First-principles data

LuLa3O6 in P3m1, No. 156, +2.4% uniaxial strain along [0001] by DSH+SOC -> calculated minimum direct energy gap 6.639 eV
Rb2AuCuSe2 in C2/m by DFT-HSE06 -> calculated minimum direct energy gap 2.427 eV
B2NAs in P-4m2, No. 115, at 2.5 GPa by QSGW -> calculated minimum direct energy gap 1.004 eV
silver cyanide (AgCN) in P6mm, No. 183 by optB88-vdW -> calculated minimum direct energy gap 2.485 eV
Sn3Zn4GeN8 in P1, No. 1, at 5 GPa by DFT-HSE06 -> calculated minimum direct energy gap 1.891 eV
Ba2CaS3 in Immm by GLLB-SC -> calculated minimum direct energy gap 4.523 eV
Be6ZnS2Se5 in R3m by r²SCAN+SOC -> calculated minimum direct energy gap 3.226 eV
MoZnN2 in P63/mmc, No. 194, -0.5% biaxial strain in the (0001) plane by TASK -> calculated minimum direct energy gap 1.893 eV
TiO2(B) in C2/m, +1.5% uniaxial strain along [001], other dimensions held by DFT-HSE06 -> calculated minimum direct energy gap 4.542 eV; vs experimental value: unstrained TiO2 (anatase, I41/amd): smallest direct gap 3.5 eV
Mo3TiS2Se6 in P3m1, No. 156, -3% biaxial strain in the (0001) plane by HSE06+D3(BJ) (remark: doubtful) -> calculated minimum direct energy gap 0.673 eV
InAuHf in F-43m, No. 216, -1% biaxial strain in the (001) plane by PBE0 -> calculated minimum direct energy gap 1.752 eV
Mo2W2SSe7 in P3m1, No. 156 by DFT (LDA) -> calculated minimum direct energy gap 0.855 eV
Al3AsSb2 in P3m1, No. 156, at 1 GPa by r²SCAN0 -> calculated minimum direct energy gap 1.951 eV
Zn2Ge2P3Bi in C2, No. 5 by DFT (LDA) -> calculated minimum direct energy gap 0.457 eV
C40 chromium disilicide, +1.5% uniaxial strain along [11-20] by MVS -> calculated minimum direct energy gap 0.481 eV; vs experimental value: unstrained CrSi2 (P6222): smallest direct gap 0.67 eV (optical absorption)
BaAs in P-62m, No. 189, on the lattice of BaSb by M05-2X -> calculated minimum direct energy gap 3.096 eV